stishovite (SiO2), (001) slab, thickness t = 5.4 Å
functional: PW91
conduction band minimum below the vacuum level: 3.33 eV
expt.: SiO2 (amorphous): electron affinity = 0.9 eV (298 K)

(11-20) delafossite YCuO2 surface (#166), thickness t = 3.5 Å
functional: revPBE
conduction band minimum below the vacuum level: 2.00 eV